Simulation summary

compound  space group  functional  compression modulus [GPa]  experiment
ordered In0.4Ga0.6P  C2  SevenNet-l3i5 (machine-learned potential)  63  -
rutile-type ZrO2  P42/mnm  rigid-ion Morse (force field)  264  ZrO2 (ZrO2 type, 7-coordinated, P21/c): bulk modulus 210 GPa
B6 N5 P1  R32  rVV10  115  -
As1 In3 P1 Sb1  P3m1  PET-OMat-S (machine-learned potential)  45  -